| formula | space group | case | theory | remark | lowest ω_opt(Γ) (< 0 if imaginary) [cm-1] |
|---|---|---|---|---|---|
| GeSb4Se7 | P-3m1 | - | rev-vdW-DF2 | - | 18.63 |
| Cr1 Ir6 W1 | P4/mmm | - | MACE-MPA-0 (machine-learned potential) | - | 107.7 |
| Al1 As1 Ni1 Se1 | R3m | - | PET-OMat-S (machine-learned potential) | - | 59.14 |
| Ge2 Ir1 Ni2 W1 | P4mm | - | PET-OMat-S (machine-learned potential) | - | 82.14 |
| Fe1 Hf1 Rh1 Tl1 | F4̄3m | - | MACE-MPA-0 (machine-learned potential) | - | 118.2 |
| Ge1 Li1 N1 O1 | R3̄ | - | MACE-MPA-0 (machine-learned potential) | - | 64.47 |
| NiO | Fm-3m | +1.6% biaxial strain in the (001) plane | SevenNet-0 (machine-learned potential) | not the ground state | 247.1 |
| B2 Fe3 U1 | P6/mmm | +4.5% biaxial (0001) strain at constant perpendicular cell length | PBEsol | - | 67.56 |
| Ga1 O6 Sc1 Y2 | R3̄ | - | SevenNet-l3i5+D3(BJ) (machine-learned potential) | - | 111.6 |
| SrPb2Se3 | Immm | - | PET-OMAD-S (machine-learned potential) | - | 42.92 |
| Al3 Rh5 | Cmmm | - | MACE-MPA-0 (machine-learned potential) | - | -30.22 |
| MgCd3Se3Te | Amm2 | - | PET-OMat-S (machine-learned potential) | - | 29.06 |